According to LAK on r2SCAN geometries, Cl_O-doped MgZnO2 (Pmc2_1, 1.56% of O sites, 6.6×10^20 cm^-3) (ordered alloy, periodic array of neutral dopants, site beside 2 Mg and 2 Zn, at the undoped r2SCAN lattice, site symmetry m, no spin-orbit coupling) (remark: not checked against measurements; another form is close in energy, and other methods may prefer it) has an E_F − E_C (rigid-band approximation, undoped host at the same electron concentration) of 0.740 eV and a DOS at the Fermi level in the rigid-band approximation (undoped host, same electron density) of 1.6e+21 per eV per cm³. At the r2SCAN level, Ca-doped layered hexagonal ZnS (4.17% of cation sites, layers held flat) (zero pressure, one Zn46Ca2S48 SQS) (remark: not checked against measurements) shows a ΔE relative to wurtzite of 316.5 meV per formula unit. At the optB86b-vdW level, a bilayer of GaSe-type Ga2SSe (Se-Ga-Ga-S from the bottom) on ZrS2 in AbC CaaC stacking (stacking listed bottom to top, anions in uppercase, layers strained to a common in-plane lattice constant) (remark: not checked against measurements; sensitive to the choice of valence shells) shows an energy relative to AbC AbbA stacking of 72.77 meV per unit cell and a van der Waals gap (distance between facing atomic planes) of 3.610 Å. At the HSE06 level, the Sc_Al–Va_N pair in wurtzite aluminium nitride (P6_3mc) (charge -1, spin 1, about Cs symmetry, nucleus: Al with 3 N at 1.91 to 1.93 Å, 2.82 Å from the atom with the most spin) (remark: the isotropic part lacks core polarization) shows an isotropic component of the aluminum-27 hyperfine interaction of 125 MHz and an axial part b of the aluminum-27 hyperfine interaction (A∥ = A_iso + 2b) of 9.20 MHz. According to RPBE ΔSCF on r2SCAN+rVV10 geometries, a surface Co atom (bonded to 9 Co, and to Cl and Ta of the adsorbate; 0.1 Å above the adsorbate-free surface's top heavy atom) beside the adsorbed product of the step TaCl5 → TaCl4* + Cl* on bare Co(0001) (coverage 1.19 per nm²) (remark: its lab check passed, but had no case like this; its calibration, in a metal, may not carry over; the product may have lower forms; about the mean of a spin-split line) has a BE(Co 2p3/2) relative to the Fermi edge with single-line experimental calibration of 778.12 eV. At the transition-state theory on RPBE//r2SCAN+rVV10 level, the reaction F* + BF2* → BF3 (ligand's removal by a reducing agent's fragment; following BF3 → BF2* + F*; the grafted B is bonded to one Al of the surface) on clean Al(111) (1.10 nm² simulation cell) (remark: not checked against measurements) shows a log10(k/s⁻¹) at 100 °C of 10.8, a log10(k/s⁻¹) at 200 °C of 11.0, a log10(k/s⁻¹) at 300 °C of 11.2 and a log10(k/s⁻¹) at 400 °C of 11.3. According to r2SCAN, a Zn atom (bonded to 4 O; 3.70 Å from the defect) at an O vacancy holding two H (charge 0; as two H on metals; the missing O was bonded to 4 Zn; nearest metals Zn at 1.7 Å, Zn at 2.0 Å, Zn at 2.1 Å, Zn at 2.6 Å and In at 3.1 Å) in amorphous InZnO_x (In/Zn = 1/5) (remark: such values missed their lab check; a learned potential made the glass) has a C_Q (e²qQ/h) of ⁶⁷Zn of 16.0 MHz and a quadrupolar asymmetry parameter η_Q of 0.74. According to transition-state theory on RPBE with r2SCAN+rVV10's prefactor, a single Cr atom adsorbed at an A-type, square-microfaceted step of Ir(111) (remark: the same calculation in r2SCAN+rVV10 missed its lab check on barriers) has a terrace hopping rate per path at 25 °C of 3.9e+09 s⁻¹, a terrace hopping rate per path at 100 °C of 1.4e+10 s⁻¹ and a terrace hopping rate per path at 250 °C of 6.2e+10 s⁻¹. At the HISS level, interstitial oxygen close to the interface of o-Hf0.5Zr0.5O2(100) with amorphous SiO2 (0.4 Å into the orthorhombic Hf0.5Zr0.5O2 from interface 1, bonded to 1 Hf + 2 O at charge +2, bonded to 1 Hf + 1 Si + 1 Zr at charge -2, Fermi level at the VBM of orthorhombic Hf0.5Zr0.5O2, against O2 molecules) (remark: one site in one model; its depth differs with its charge; not checked against measurements) shows a formation energy, charge state +1 of -0.81 eV. At the r2SCAN level, an O atom (bonded to 3 In; 2.57 Å from the defect) at interstitial H (charge -1; as a hydroxyl; nearest metals In at 2.6 Å, In at 2.7 Å, In at 3.2 Å, In at 3.2 Å and In at 3.4 Å) in amorphous InZnO_x (In/Zn = 1/1) (remark: such values missed their lab check; a learned potential made the glass; it may ionize in a larger cell; metals trap two of the electrons, and in HSE06 such forms are almost never as stable as charge +1) shows a ¹⁷O quadrupole coupling constant (C_Q) of 4.95 MHz and a quadrupolar asymmetry parameter η_Q of 0.46. At the PBEsol level, vanadium solute at the Σ5 (210)[001] coincidence-site-lattice symmetric tilt boundary in bcc molybdenum (one solute per 0.89 nm² of boundary area) (remark: the same calculation in r2SCAN missed its lab check) shows a lowest segregation energy, referenced to a substitutional site in bulk Mo (negative values favour segregation) of 0.00 eV. At the RPBE level, a single Al adatom at a close-packed step on the Rh(100) surface shows an adsorption energy difference between the foot of the step and the terrace (step minus terrace, negative if the step is favored) of -0.364 eV. According to DD-PBE0 on HSE06 geometries, F on O's site next to P on Si's site in HfSiO4 (I41/amd) (charge +1, spin 1/2, about Cs symmetry, nucleus: Hf with 7 O at 2.09 to 2.26 Å and 1 F at 2.22 Å, 3.52 Å from the atom with the most spin) (remark: this charge is never the stable one) has a Voronoi spin population of the atom of 0.011 electrons. According to optB88-vdW//rev-vdW-DF2, SiH2CH3 adsorbed on Si-terminated tetragonal MoSi2(112) precovered with 3.6 (Cp) per nm² (periodic surface cell of 1.65 square nanometres) (remark: the same calculation in rev-vdW-DF2 missed its lab check on clean surfaces; the layer rearranges into a higher form than its reference, and a lower one may exist; the search may have missed a lower arrangement of the layer) has a reaction energy to form it from the gases CH4, SiH4 and H2 of 0.20 eV. At the r2SCAN on HSE06 geometries level, Si on Zr's site next to Ti on Zr's site in monoclinic ZrO2 (P21/c) (charge +1, spin 1/2, about C1 symmetry, nucleus: Zr with 7 O at 2.02 to 2.46 Å, 2.12 Å from the atom with the most spin) (remark: a lower, rearranged state exists; the isotropic part is numerically unsure by about 3 MHz; the isotropic part lacks core polarization; in a test radical the isotropic part was over 25% off the all-electron value) shows a ⁹¹Zr isotropic hyperfine coupling constant of 10.9 MHz. At the HSE06 on r2SCAN geometries level, InGaZnO4 (R3m) with S on 2.78% of the O sites (1.4×10²¹ cm⁻³) (crystal with Ga and Zn in separate layers, periodic array of neutral dopants, site beside 1 Ga and 3 Zn, at the undoped r2SCAN lattice, site symmetry m, no spin-orbit coupling) (remark: not checked against measurements; another form is close in energy, and other methods may prefer it) shows an energy shift of the bottom of the conduction band on doping, with the cores of the host atoms lined up of 0.082 eV, a conduction-band-edge spectral weight after doping of 97 % and a S share of the CB edge of 1.3 %. At the DD-PBE0 on HSE06 geometries level, substitutional vanadium on the silicon site adjacent to a vacant carbon site in 4H-carborundum (4H polytype, charge +1, spin 1, on the hexagonal site of C and the hexagonal site of Si, about C3v symmetry, nucleus: C with 4 Si at 1.86 to 1.91 Å, 3.48 Å from the atom with the most spin, mean of 6 alike) shows a ¹³C Fermi contact term a of 2.69 MHz, a ¹³C anisotropic hyperfine parameter b (A∥ = a + 2b) of 1.41 MHz and a Voronoi spin population of the atom of 0.022 electrons. At the HSE06 on r2SCAN geometries level, an O atom (bonded to 3 In; 3.20 Å from the defect) at an O vacancy (charge 0; the missing O was bonded to 2 In and 2 Ga; nearest metals Ga at 1.7 Å, Ga at 1.8 Å, In at 2.0 Å, In at 2.4 Å and In at 3.5 Å) in non-crystalline In–Ga–Zn oxide with [In]:[Ga]:[Zn] = 3:2:1 (remark: such values missed their lab check; a learned potential made the glass; includes a lasting rearrangement of the glass) shows a ¹⁷O quadrupole coupling constant (C_Q) of 6.46 MHz. According to r2SCAN+rVV10, polar orthorhombic (Pca21) HfO2 with Ba on 3.12% of the cation sites and W on 3.12% of the cation sites (zero stress, one Hf30BaWO64 SQS supercell, coherent switching, oxygen moving across the cation planes, Pbcm pathway) has a saddle-point volume per cation site of 32.93 Å3 and a calculated E_g (at the transition state) of 2.55 eV. According to r2SCAN with semicore states, an O atom (bonded to 3 In at 2.03 to 2.15 Å) (the lower in coupling of 2 such) in In2O3 in the amorphous state (non-defective cell, melt-quench realization 7) (remark: such values missed their lab check; a learned potential made the glass) has a ¹⁷O quadrupole coupling constant (C_Q) of 3.28 MHz. At the r2SCAN level, an O atom (bonded to 2 In and 1 Ga; 2.69 Å from the defect) at an O vacancy holding one H (charge +1; as H on metal; the missing O was bonded to 2 In and 2 Zn; nearest metals Zn at 1.7 Å, In at 2.2 Å, In at 2.5 Å, Zn at 2.7 Å and Ga at 3.2 Å) in amorphous In-Ga-Zn oxide (In:Ga:Zn = 1:1:2) (remark: not checked against measurements; a learned potential made the glass; without the cell's charged background, about 0.2 eV higher per unit of positive charge; with the core hole its sign may differ) shows an initial-state O 1s core-level binding energy shift relative to the O average in the defect-free film of 0.07 eV and an O 1s BE shift (initial state only, same atom, defective minus pristine) of 0.28 eV. At the PBEsol level, an AlGaSSe2 monolayer of the α-In2Se3 structure type, stacked Se-Al-S-Ga-Se upward from the bottom (relaxed from a polar start, tetrahedral metal below and octahedral metal above) (remark: not checked against measurements; another form is lower than the polar one) shows a lattice constant of 3.720 Å, a thickness measured from the bottom atomic plane to the top atomic plane of 6.08 Å, a height of the central anion above the average metal height of 0.336 Å, an out-of-plane 2D polarization (positive upward) of -11.89 pC/m and an electrostatic potential jump across the slab, top minus bottom vacuum of -1.343 V. At the LAK on r2SCAN geometries level, F-43m 3C-SiC with Ti impurities filling 3.12% of the C sites (N_Ti = 1.5×10²¹ cm⁻³) (non-SOC calculation, ordered array of charge-neutral dopants, undoped r2SCAN cell parameters, dopant point group 3m) (remark: not checked against measurements) shows a calculated mean energy of the second-lowest Ti d level in the gap (above the valence band edge) of 2.03 eV, a calculated bottom of the second-lowest Ti d level in the gap (above the valence band edge) of 1.66 eV, a calculated top of the second-lowest Ti d level in the gap (above the valence band edge) of 2.15 eV, a filling of the second-lowest Ti d level in the gap of 100 % and a share on Ti of the second-lowest Ti d level in the gap of 44 %. According to transition-state theory on HSE06-D3(BJ)//r2SCAN+rVV10, the etch step (*O)3SiF + COF2(g) → (*O)2SiF2 + *OCOF (COF2 breaking the Si-O back bond) on a-SiO2 with 4.1 F atoms/nm² (central Si with r(Si–F) = 1.56 Å and r(Si–O) = 1.61, 1.62, 1.64 Å before reaction, scissile bond 1.64 Å, A_cell = 1.45 nm²) (remark: r2SCAN+rVV10 missed its lab check on barriers; one patch of a glass that a learned potential made; one site of one small amorphous model; the surface is metastable, as it has a lower form) has a common logarithm of the rate in s⁻¹ per empty site for crossing the barrier from the gas at 1 Torr and 25 °C of -28.5, a common logarithm of the rate in s⁻¹ per empty site for crossing the barrier from the gas at 1 Torr and 250 °C of -16.0, a common logarithm of the rate in s⁻¹ per empty site for crossing the barrier from the gas at 1 Torr and 600 °C of -9.2, a log10 of the elementary-step rate constant in s⁻¹ from the adsorbed state at T = 25 °C of -21.5, a log10 of the elementary-step rate constant in s⁻¹ from the adsorbed state at T = 250 °C of -7.4 and a log10 of the elementary-step rate constant in s⁻¹ from the adsorbed state at T = 600 °C of 0.1. At the r2SCAN on HSE06 geometries level, the Ga_Si–Va_Si pair in zincblende SiGe (F-43m) (an ordered alloy, charge 0, spin 1/2, about C1 symmetry, nucleus: Ge with 2 Si at 2.43 to 2.45 Å and 1 Ga at 2.56 Å, 3.63 Å from the atom with the most spin) (remark: the isotropic part lacks core polarization) shows an isotropic hyperfine coupling A_iso of the ⁷³Ge nucleus of -39.8 MHz and a ⁷³Ge anisotropic hf coupling A_aniso (A∥ = A_iso + 2A_aniso) of -2.20 MHz. At the PBEsol level, the band of the O-H stretch of weakly hydrogen-bonded OH bonded to Ga and In (one mode per cell) at the reacting site after the step O-H* + O-Si(SiCl3)Cl2* → (O)2Si(SiCl3)Cl* + HCl (earlier: Si2Cl6 binds at O-H and loses Cl as HCl; SiCl3 = trichlorosilyl) on amorphous InGaZnO4 with 6.9 OH/nm² (slab model with a cell area of 1.2 nm²) (remark: not checked against measurements; one small patch, and a learned potential made the glass; another conformer than in r2SCAN+rVV10; a dipole slope is far from the other methods'; the product may have lower forms; rough, from few k-points) shows an infrared intensity per cell, sum of the two in-plane polarizations of 150 km/mol. At the DD-PBE0 on HSE06 geometries level, the Ga_Al–Zr_Al pair in alpha-aluminum(III) oxide (charge 0, spin 1/2, about C1 symmetry, nucleus: O with 2 Al at 1.82 to 1.86 Å, 1 Ga at 2.07 Å and 1 Zr at 2.19 Å, 2.19 Å from the atom with the most spin) (remark: this charge is never the stable one) shows a ¹⁷O isotropic hyperfine coupling constant of -7.33 MHz, a ¹⁷O anisotropic hfi parameter (A∥ − a)/2 of -3.70 MHz, a C_Q(¹⁷O) of 2.92 MHz and a Voronoi spin population of the atom of 0.041 electrons. At the transition-state theory with Eckart tunneling on r2SCAN-D4//ωB97X-D3(BJ) level, the ligand-exchange pathway from Al(CH3)2Cl + SiH(CH3)3 to AlH(CH3)Cl + Si(CH3)4 in the gas phase (remark: not checked against measurements) shows a log10 of the bimolecular rate constant in cm³/(molecule·s) at 100 °C (high-pressure limit) of -27.6, a log10 of the bimolecular rate constant in cm³/(molecule·s) at 200 °C (high-pressure limit) of -25.0, a log10 of the bimolecular rate constant in cm³/(molecule·s) at 300 °C (high-pressure limit) of -23.3 and a log10 of the bimolecular rate constant in cm³/(molecule·s) at 400 °C (high-pressure limit) of -22.1. According to ωB97X-D3(BJ), the reactant complex of the gas-phase protolysis Ru(Me-amd)2(CO)2 + H2O2 → Ru(Me-amd)(OOH)(CO)2 + HMe-amd (singlet; HMe-amd: N,N'-dimethylacetamidine, Me-amd: N,N'-dimethylacetamidinate) has a Ru–N distance (bond broken in the reaction) of 2.08 Å, a ruthenium-nitrogen bond order from Mayer analysis for the bond that the reaction breaks of 0.95, a H–O distance (bond broken in the reaction) of 0.99 Å, a hydrogen-oxygen bond order from Mayer analysis for the bond that the reaction breaks of 0.94, a Ru-O internuclear distance for the bond formed in going from reactants to products of 4.06 Å and a MBO of the Ru–O bond that forms in the reaction of 0.00. At the r2SCAN level, a Zn atom (bonded to 4 O; 3.52 Å from the defect) at an O vacancy (charge 0; the missing O was bonded to 4 Zn; nearest metals Zn at 1.3 Å, Zn at 1.7 Å, Zn at 1.8 Å, Zn at 2.9 Å and Zn at 3.5 Å) in amorphous GaZnO_x (Ga/Zn = 1/5) (remark: such values missed their lab check; a learned potential made the glass; the sign means little, as η is near 1) shows a C_Q (e²qQ/h) of ⁶⁷Zn of -12.2 MHz and a quadrupolar asymmetry parameter η_Q of 0.94. At the LAK on r2SCAN geometries level, a Ga atom (bonded to 4 O; 3.33 Å from the defect) at an O vacancy (charge 0; the missing O was bonded to 3 Ga; nearest metals Ga at 1.4 Å, Ga at 1.7 Å, Ga at 2.0 Å, Ga at 3.3 Å and Ga at 3.7 Å) in amorphous In-Ga-Zn oxide (In:Ga:Zn = 1:4:1) (remark: such values missed their lab check; a learned potential made the glass; includes a lasting rearrangement of the glass) shows a nuclear quadrupole coupling constant C_Q of ⁷¹Ga of -16.9 MHz. According to rev-vdW-DF2//r2SCAN+rVV10, the etch step (*N)SiF3 + HCl(g) → *NH + SiClF3(g) (HCl breaking the last Si-N back bond; once the site has reacted with 2 HF) on amorphous Si3N4 surface terminated with 4.3 NH2 and 4.3 NH per nm² (scission of the 1.68 Å bond at the Si with starting bonds Si-F 1.57, 1.58, 1.59 Å and Si-N 1.68 Å, in-plane cell area 1.16 nm²) (remark: not checked against measurements; a better way to the gas may need less; its edge-sharing tetrahedra may be unusually reactive; one patch of a glass that a learned potential made; one site of one small amorphous model; the reference surface relaxed to a lower form; the surface is metastable, as it has a lower form) has an energy required to desorb the volatile reaction product of 0.16 eV.